Calculated properties

We ran LAK on r²SCAN geometries on an O atom (neighbours Zn at 2.04 Å (which has 4 O), In at 2.15 Å (5 O), In at 2.18 Å (5 O), In at 2.18 Å (3 O); 2.98 Å from the defect) at an O vacancy holding one H (charge 0; as H on metal; the missing O was bonded to 3 In; nearest metals In at 2.1 Å, In at 2.1 Å, In at 2.2 Å, Zn at 2.9 Å and Ga at 3.5 Å) in non-crystalline InGaZnO4 formed by cooling at 3 kelvin per picosecond (remark: a learned potential made the glass; it may ionize in a larger cell; this form is never the stable one in HSE06) and found that its net s spin on the atom (in its PAW sphere) is 0.008 electrons and its net p spin on the atom (in its PAW sphere) is 0.042 electrons.